First-principles data

[DFT (r2SCAN)] Al7As3Sb4 in R3m: volume = 26.6 Å³ per atom
[rVV10] CoRh3S8 in R-3m, No. 166: density = 4.727 g/cm^3, mean nearest-neighbour (NN) spacing = 2.328 angstrom, lattice parameter along the a axis = 6.926 angstrom, c-axis length = 15.83 angstrom, average distance from the S site to its 3 nearest neighbors = 2.365 angstrom
[r2SCAN+D3(BJ)-ATM] Bi2TlO4F in C2/m, No. 12: wavenumber of the lowest-lying optical phonon at the Brillouin zone centre (negative if imaginary) = 51.82 cm⁻¹, relative permittivity εr (electronic contribution, averaged over directions) = 5.943, polarization-averaged long-wavelength refractive index = 2.438
[DFT (r2SCAN)] Na3CrMo2O6 in C2/m, No. 12 (remark: not the ground state): E_f = -1.90 eV atom⁻¹
[DFT (r2SCAN)] AlZr in P4/nmm, No. 129: phonon resistivity ρph perpendicular to c at T = 300 K = 24.97 μΩ cm, c-axis resistivity due to electron-phonon scattering at 300 K = 70.33 μΩ cm, λe-ph = 0.763, mean free path of electrons at 300 K = 3.545 nm; vs experiment: AlZr (Cmcm): resistivity 105 μΩ cm (293 K)
[hybrid DFT (HSE06)] Cs4GaI5 in I4, No. 79: theoretical smallest valence-to-conduction band gap at the same k-point = 4.208 eV
[DFT (PBEsol)] Ca3FeCu2O6 in C2/m: wavenumber of the lowest-lying optical phonon at the Brillouin zone centre (negative if imaginary) = 104.4 cm⁻¹
[HSEsol] ZrFeRhGa in F-43m, No. 216, +0.75% biaxial strain in the (001) plane (remark: doubtful): theoretical energy gap = 0.72 eV